Computed values

Crystal, Space group, System, Method, Remark, Formation energy [eV per atom]
PbAl2ZrO6, "R32, rhombohedral", -, DFT (r2SCAN), -, -2.79
CoPd3Ge2Si2, Pm, -, MACE-MPA-0 (machine-learned potential), -, -0.46
InAlS3, "P63/mmc, hexagonal", -, DFT (PBE), -, -0.73
HfSnSSe3, "P3m1, trigonal", -, SevenNet-l3i5+D3(BJ) (machine-learned potential), -, -0.94
GdYPt2Bi2, "R3m, rhombohedral", -, DFT (PBEsol), -, -1.05
TaWCSi, "R3m, rhombohedral", -, DFT (LDA), -, -0.21
wurtzite BAs, P63mc, -, DFT (r2SCAN), -, -0.10
BiGaS2Te, Imm2, -, WC, doubtful: it includes the strain energy of another functional's geometry, -0.24
ordered AlP0.5As0.5, "R3m, rhombohedral", -, rSCAN, -, -0.70
Pb2TiRuO6, P4/mmm, -, DFT (PBEsol), -, -1.69
Ni2OSCl2, "Pmm2, orthorhombic", -, revTPSS, doubtful: it includes the strain energy of another functional's geometry, -0.41
GeSiCSn, "Pmm2, orthorhombic", -, DFT (PBE), -, 0.50
Ru4HgPb, "P-6m2, hexagonal", -, DFT (PBEsol), -, 0.74
SnSi5, "Imm2, orthorhombic", -, DFT (LDA), -, 0.06
Ge2SnN4, "P21/m, monoclinic", -, MACE-MPA-0 (machine-learned potential), -, 0.02
IrCoNi2Si8, "P4mm, tetragonal", -, DFT (PBE), -, -0.43
YSc2InN4, "P2/m, monoclinic", -, DFT (PBEsol), -, -1.42
Ba2TiRuO6, P4/mmm, -, SevenNet-0 (machine-learned potential), -, -2.46
Sr2PbHfO6, "Fm-3m, cubic", -, DFT (r2SCAN), -, -2.79
Y2Co3Al9, "Cmcm, orthorhombic", -, DFT (PBE), -, -0.56
Pb2SSe, R-3m, started as R-3m, SevenNet-l3i5 (machine-learned potential), -, -0.55
Ta2Cl, "C2/m, monoclinic", -, DFT (r2SCAN), -, -0.13
NbPtS4, P2/m, -, DFT (LDA), -, -0.80
Tl2NiGaF7, "Imma, orthorhombic", -, PBE+U, -, -2.47